compound	system	functional	remark	result
the aqueous cleavage of the Sn-O bond of Sn(OH)3-OZn(OH)(H2O)2 (a cluster model of an oxide of In, Ga, Zn or Sn, such as IGZO or ITO) by H2O2 (keeping its O-O bond)	3 further explicit waters, etchant at 1 mol/L, a path on which the metal first binds the new group	ωB97M-V/C-PCM//B3LYP-D4	this method missed its lab check; the change with temperature is unreliable; another path, with a much lower barrier, may be taken instead; the metal has fewer neighbors than in many solids, so may react far more easily than its film; the metal may hold too few waters; ωB97M-V's barriers on metals are below measured ones; forms with a further bridge, which can be much lower, were left out	common logarithm of the transition-state theory (TST) rate per bond per second in 1 molar etchant at 80 °C 2.4
Si-O bond cleavage in SiH$_3$-OH by HF$_2$⁻ in aqueous solution	3 additional explicit water molecules, 1 M etchant, associative mechanism	r2SCAN-D4/SMD//B3LYP-D4	this method missed its lab check; the change with temperature is unreliable	common logarithm of the transition-state theory (TST) rate per bond per second in 1 molar etchant at 80 °C 4.5
aqueous-phase scission of the scandium–oxygen bond in Sc(OH)F(H$_2$O)-OSc(OH)$_2$(H$_2$O) (a molecular model for Sc$_2$O$_3$) by HCl	reactants plus 3 explicit H2O, preformed etchant complex conc. 1 M, incoming group attaches to the metal first	PBE0-D3(BJ)/SMD//B3LYP-D4	this method missed its lab check; the change with temperature is unreliable; the metal has fewer neighbors than in many solids, so may react far more easily than its film; the metal may hold too few waters; ωB97M-V's barriers on metals are below measured ones; forms with a further bridge, which can be much lower, were left out	log10(k$_{Eyring}$/s⁻¹) per bond at 80 °C with 1 mol/L pre-associated etchant 5.3
Si-N bond-breaking step in wet etching of hydrogen-rich nitride or polysilazane by aqueous OH⁻ (cluster model SiH(NH$_2$)$_2$-NHSiH$_3$)	3 additional explicit water molecules, 1 M etchant, associative mechanism	r2SCAN-D4/SMD//B3LYP-D4	this method missed its lab check; the change with temperature is unreliable; ωB97M-V's Si-N barriers are far below those from measured etch rates	common logarithm of the transition-state theory (TST) rate per bond per second in 1 molar etchant at 80 °C 3.7
aqueous cleavage of the Sn-O bond of Sn(OH)3-OGa(OH)2(H2O) (a cluster model of an oxide of In, Ga, Zn or Sn, such as IGZO or ITO) by HF2⁻	1 M etchant, 3 more waters treated explicitly, bond from the metal to the incoming group forms first	ωB97M-V/C-PCM//B3LYP-D4	this method missed its lab check; the change with temperature is unreliable; the metal has fewer neighbors than in many solids, so may react far more easily than its film; the metal may hold too few waters; ωB97M-V's barriers on metals are below measured ones; forms with a further bridge, which can be much lower, were left out	common logarithm of the transition-state theory (TST) rate per bond per second in 1 molar etchant at 80 °C 5.1
the aqueous cleavage of the Si-Si bond of SiH2(OH)-SiH2BH3⁻ (a cluster model of boron-doped silicon) by water	3 further explicit waters, in pure water, direct path with no adduct	LC-ωPBE-D3(BJ)/SMD//B3LYP-D4	this method missed its lab check; the change with temperature is unreliable	log10 of the Eyring rate constant per bond (s⁻¹) in pure water at 80 °C -16.6; log10 of the Eyring rate constant per bond (s⁻¹) in pure water at 160 °C -13.0
Si-Si bond-breaking attack of HF$_2$⁻(aq) on the SiH$_2$(OH)-SiH$_2$SiH$_3$ cluster model of silicon	3 additional explicit water molecules, 1 M etchant, associative mechanism	r2SCAN-D4/SMD//B3LYP-D4	this method missed its lab check; the change with temperature is unreliable	common logarithm of the transition-state theory (TST) rate per bond per second in 1 molar etchant at 80 °C 3.6
aqueous-phase Si–H scission by OH⁻ in the Si(SiH$_3$)F$_2$-H cluster model of Si	3 additional explicit water molecules, 1 M etchant, associative mechanism	r2SCAN-D4/SMD//B3LYP-D4	this method missed its lab check; the change with temperature is unreliable	common logarithm of the transition-state theory (TST) rate per bond per second in 1 molar etchant at 80 °C 5.4
the aqueous cleavage of the Ge-O bond of Ge(OH)3-OSiH3 (a cluster model of SiGe's oxide) by H2PO4⁻	3 further explicit waters, etchant at 1 mol/L, associative path	PBE0-D3(BJ)/SMD//B3LYP-D4	this method missed its lab check; the change with temperature is unreliable	common logarithm of the transition-state theory (TST) rate per bond per second in 1 molar etchant at 80 °C 6.7; common logarithm of the transition-state theory (TST) rate per bond per second in 1 molar etchant at 160 °C 5.9
Si-Si bond-breaking attack of OH⁻(aq) on the SiH$_2$(OH)-SiH(SiH$_3$)$_2$ cluster model of silicon	with 3 extra water molecules treated explicitly, 1 mol L⁻¹ etchant, direct pathway involving no adduct	PBE0-D3(BJ)/SMD//B3LYP-D4	this method missed its lab check; the change with temperature is unreliable	common logarithm of the transition-state theory (TST) rate per bond per second in 1 molar etchant at 80 °C 2.0
the aqueous oxidation of the Si-C bond of Si(OH)3-CH3 (a cluster model of a low-k organosilicate) by H2SO5	3 further explicit waters, etchant at 1 mol/L, its parts already together, multistep oxidation	r2SCAN-D4/SMD//B3LYP-D4	this method missed its lab check; the change with temperature is unreliable	log10(k$_{Eyring}$/s⁻¹) per bond at 80 °C with 1 mol/L pre-associated etchant -3.9; log10(k$_{Eyring}$/s⁻¹) per bond at 130 °C with 1 mol/L pre-associated etchant -3.2
aqueous cleavage of the Al-O bond of [Al(H2O)5-OH2]³⁺ by water	3 extra explicit H2O, pure water, water-exchange reaction	r2SCAN-D4/SMD//B3LYP-D4	this method missed its lab check; the change with temperature is unreliable; continuum solvation is poor at so high a charge; ωB97M-V's barriers on metals are below measured ones	log10 of the Eyring rate constant per bond (s⁻¹) in pure water at 80 °C 4.5; log10 of the Eyring rate constant per bond (s⁻¹) in pure water at 160 °C 6.1
aqueous silicon–silicon bond oxidation in the SiH$_2$(OH)–SiH$_3$ cluster model of Si with peracetic acid as the oxidizer	stepwise oxidative pathway, 1 M etchant, 3 added explicit waters	r2SCAN-D4/SMD//B3LYP-D4	this method missed its lab check; the change with temperature is unreliable	common logarithm of the transition-state theory (TST) rate per bond per second in 1 molar etchant at 80 °C 3.3
aqueous-phase scission of the silicon–oxygen bond in Si(OSiH$_3$)(OH)$_2$-OSiH$_3$ (a molecular model for SiO$_2$) by HF	no further explicit waters, etchant at 1 mol/L, associative path	r2SCAN-D4/SMD//B3LYP-D4	this method missed its lab check; the change with temperature is unreliable	common logarithm of the transition-state theory (TST) rate per bond per second in 1 molar etchant at 80 °C -2.0
Si–N bond cleavage in the silicon nitride cluster model Si(NH$_2$)$_3$-NH$_2$ by HF with HCl in aqueous solution	microsolvated by 3 additional H2O, c(preassociated etchant) = 1 mol/L, associative path	LC-ωPBE-D3(BJ)/SMD//B3LYP-D4	this method missed its lab check; the change with temperature is unreliable; ωB97M-V's Si-N barriers are far below those from measured etch rates	log10(k$_{Eyring}$/s⁻¹) per bond at 80 °C with 1 mol/L pre-associated etchant 6.5
Si–Si bond cleavage by water in the Si cluster model SiH$_2$(OH)-SiH$_2$SiH$_3$ in the aqueous phase	in neat water with 3 additional explicit waters, direct route without adduct formation	ωB97M-V/C-PCM//B3LYP-D4	this method missed its lab check; the change with temperature is unreliable	log10 of the Eyring rate constant per bond (s⁻¹) in pure water at 80 °C -3.6; log10 of the Eyring rate constant per bond (s⁻¹) in pure water at 160 °C -2.0